Calculated properties

Task: estimate the DFT (PBE) result for tetragonal PbZr₂SiO₈ [No. 119] (remark: doubtful: it includes the strain energy of another functional's geometry).
Answer: ΔE_mix vs. I41/amd ZrSiO₄ and I41/amd ZrPbO₄ 55.42 meV per atom